DFT results

According to RPBE//rev-vdW-DF2, the reaction Al(C2H5)2(acac)* → Al(C2H5)(acac)* + C2H5* on Al/Sc-terminated Al3Sc(111) (acac: acetylacetonate) (remark: this method puts whole depositions too far uphill) has a ΔE_rxn (species adsorbed separately) of -0.28 eV.

According to rev-vdW-DF2//r²SCAN+rVV10, atomic F adsorbed on bare monoclinic HfO2(-111) (coverage 0.76 per nm²) (remark: not checked against measurements) has a binding energy to the surface (negative if bound) of -3.19 eV and an adsorption energy with respect to 1/2 F2(g) of -2.01 eV.

At the DD-r²SCAN level, N on Si's site next to Sn on Si's site in diamond cubic Si [Fd-3m] (in its lowest form at each charge) shows a (0/+) defect level above the top of the valence band of 0.61 eV, a pressure coefficient of ε(+1/0) − EV of 11 meV/GPa and a pressure coefficient of the depth of the (+1/0) charge transition level below the conduction band edge of -28 meV/GPa.

According to vdW-DF2, distorted cubic TaN(100), bare, with adsorbed Mo(CO)6 (non-dissociative adsorption, θ = 0.65 nm⁻²) (remark: the same calculation in r2SCAN+rVV10 missed its lab check; the thin slab distorts; the surface is metastable, as it has a lower form) has a binding energy to the surface (negative if bound) of -1.43 eV.

According to r²SCAN+rVV10, the reaction [C5HF6O2]* + MoO2Cl2 → Cl* + [C5HF6O2]MoO2Cl at a full inhibitor layer of hexafluoroacetylacetone (enol) (bound by Hhfac + OH* → C5HO2F6* + H2O; 2.7 per nm²), less one molecule per cell, on amorphous Al2O3 with 7.2×10¹⁴ OH/cm² (1.11 nm² surface unit cell) (remark: not checked against measurements; from a constrained structure, not a true saddle; one patch of a glass that a learned potential made; the constraint may raise the top; the products lie above the transition state; the slab has a lower form) has a transition-state level, with the zero of energy at the separated reactants of 0.46 eV.

According to HSE06 (relaxed in HSE06), an interstitial O2 molecule in amorphous In-Ga-Zn oxide (In:Ga:Zn = 4:2:3) (remark: a learned potential made the glass; not checked against measurements, and a related check on crystals missed) has a standard deviation of the defect transition level between charge states -1 and -2 across sites neighbouring voids of 0.31 eV, a standard deviation of the defect transition level between charge states 0 and -2 across sites neighbouring voids of 0.28 eV and a standard deviation of the defect transition level between charge states 0 and -1 across sites neighbouring voids of 0.22 eV.

At the r²SCAN level, a Zn atom (bonded to 4 O; 3.74 Å from the defect) at interstitial H (charge -1; as a hydroxyl; nearest metals In at 2.6 Å, In at 2.6 Å, In at 3.2 Å, Ga at 3.3 Å and Zn at 3.7 Å) in amorphous multicomponent oxide with In, Ga and Zn cations in a mole ratio of 3:1:1 (remark: such values missed their lab check; a learned potential made the glass; metals trap two of the electrons, and in HSE06 such forms are almost never as stable as charge +1) shows a ⁶⁷Zn NQCC (C_Q) of 32.7 MHz and an asymmetry parameter of the nuclear quadrupole interaction of 0.40.

At the B2GP-PLYP-D3(BJ)//ωB97X-D3(BJ) level, dissociative electron attachment to gas-phase MoOI2 yielding O⁻ and MoI2 (remark: not checked against measurements) shows a thermodynamic threshold (T = 0 K) of 5.49 eV.

At the RPBE//rev-vdW-DF2 level, CH3CHCH2_ad → CH3CHCH_ad + H_ad on PtSi (011) (Si-terminated, axes b < a < c) (remark: not checked against measurements) shows a ΔE_rxn (species adsorbed separately) of 0.11 eV.

At the rev-vdW-DF2 level, the reaction AlH2(iPr-amd)* → AlH(iPr-amd)* + H* on Al/Ni-terminated NiAl(110) (iPr-amd: N,N'-diisopropylacetamidinate) shows a transition-state Al–H bond length for the bond being broken of 2.34 Å, a TS imaginary mode frequency with a frozen slab (absolute value) of 259 cm-1, a net atomic Bader charges summed over the adsorbate in the transition state of 0.39 e and a zero-point vibrational energy correction to the forward reaction barrier of -0.05 eV.

At the r²SCAN-D4/SMD//B3LYP-D4 with no outer waters level, the aqueous ligand substitution [Ti(OH)4(H2O)2] + C8H6O4 → [Ti(C8H5O4)(OH)3(H2O)2] + H2O (ligand, in any protonation state: phthalate) (remark: not checked against measurements, and ωB97M-V/SMD's mean absolute error on binding constants is 8.1 log units) shows a log_10 K (25 °C) of 6.0.

According to optB88-vdW//rev-vdW-DF2, the elementary step CH2C* + * → CH2* + C* on Mo(321) (remark: not checked against measurements) has a ΔE_rxn (species adsorbed separately) of 0.24 eV.